Computed values

compound	symmetry	system	theory	remark	result
RbO2	-	(100)-oriented slab, about 10 Å thick	DFT-PBEsol	-	work function 3.79 eV
C11b Cr2Al	I4/mmm, no. 139	Nb_Al, 1 in 9	DFT (r2SCAN)	-	density of states within about 0.4 eV of the Fermi level 0.700 states/eV per atom
LaIr2Ge	I4_1/amd, no. 141	-	MACE-MPA-0 (machine-learned potential)	-	formation energy -0.77 eV per atom
Pb2Sn4SSe5	P1, no. 1	Bi_Se (site 3 of 5), 1 in 10	PET-OMAD-S (machine-learned potential)	-	substitution energy 1.55 eV
HfZrC2	P-3m1	neutral Zr vacancy (site 1 of 2), 36-atom cell	r²SCAN-L	-	density of states within about 0.4 eV of the Fermi level 0.298 states/eV per atom
K2AgVS4	Fddd, no. 70	(010)-oriented surface, 9.6 Å film	DFT (r2SCAN)	-	ionization potential 4.99 eV
LaPtAlSi2	I4mm	(100) surface, 13.0 Å film	DFT (r2SCAN)	-	work function 3.92 eV
SrMgPt2Zn	I-4m2, no. 119	neutral Zn_Mg, 25-atom cell, from the pure elements	MACE-MPA-0 (machine-learned potential)	-	formation energy 0.41 eV
Sn2GeSiO8	P2/m	neutral Si-on-Sn antisite, 48-atom cell, from the pure elements	DFT (r2SCAN)	doubtful: it includes the strain energy of another functional's geometry	formation energy -2.34 eV
Ca2Cu3ZnGa4	P-4m2, no. 115	neutral Ga_Cu (5-fold site), 30-atom cell, from the pure elements	DFT (r2SCAN)	-	formation energy -0.28 eV
Ag4Al3	Cm	(010) surface, 5.9 Å film	hybrid DFT (HSE06)	-	work function 4.09 eV
InAl4P5	I-4, no. 82	-	DFT (r2SCAN)	-	volume 21.5 Å³ per atom
Ir2NiO6	P4_2/mnm, no. 136	(001)-oriented surface, 13.9 Å film	optB88-vdW	-	work function 5.85 eV
Rb2CoO3	Cmce, no. 64	(110)-oriented surface, 7.8 Å film	hybrid DFT (HSE06)	not the ground state; doubtful: the cells may be in different spin or electronic states, so their differences needn't come from the stated change	electron affinity 2.97 eV
Y4Co2InGa3	Cm, no. 8	-	PET-OMat-S (machine-learned potential)	-	elastic Debye temperature 230.7 K
RhSbSe4	C2/m, no. 12	nanosheet, 3 layers	DFT (LDA)	-	ionization potential 5.67 eV